subsurface chlorine occupying an interstitial position in Si-terminated NiSi2(111), Cl: 2.0 at./nm², strongest-binding site ≤ 2.58 Å deep | rev-vdW-DF2 (remark: a host atom moved far off its site; metastable, as a structure with a displaced host atom lies over 1 eV lower) | lowest of the three vibrational frequencies of Cl (host atoms fixed): 182 cm⁻¹ | middle of the three vibrational frequencies of Cl (host atoms fixed): 307 cm⁻¹ | vibrational wavenumber of Cl in the frozen host (highest of its three modes): 359 cm⁻¹
adsorbed Cl atom on the Cu(111) surface, chlorine in the energetically favored site, area density 2.0 nm⁻² | rev-vdW-DF2 | lowest of the three vibrational frequencies of Cl (host atoms fixed): 75 cm⁻¹ | middle of the three vibrational frequencies of Cl (host atoms fixed): 93 cm⁻¹ | vibrational wavenumber of Cl in the frozen host (highest of its three modes): 210 cm⁻¹
one additional Cl atom incorporated in an amorphous Ti37Al27C36 matrix, in one cell, at the highest saddle of the easiest endless path, with nearby atoms Al 2.13, Al 2.28, Ti 2.35 Å away | r²SCAN (remark: a learned potential made the glass; no mode is imaginary here, as the unstable one also moves the host) | lowest of the three Cl vibrational frequencies with host atoms fixed: 115 cm⁻¹ | Cl vibrational frequency (host atoms fixed, middle of three modes): 256 cm⁻¹ | vibrational frequency ν_max of Cl (highest of 3 modes, fixed host): 390 cm⁻¹
one additional Cl atom incorporated in an amorphous Ru50Ta50 matrix, in one cell, at the most stable site, with nearby atoms Ru 2.37, Ru 2.48, Ta 2.48, Ru 2.51, Ta 2.62, Ta 2.70 Å away | r²SCAN (remark: a learned potential made the glass) | lowest of the three Cl vibrational frequencies with host atoms fixed: 195 cm⁻¹ | Cl vibrational frequency (host atoms fixed, middle of three modes): 227 cm⁻¹ | vibrational frequency ν_max of Cl (highest of 3 modes, fixed host): 269 cm⁻¹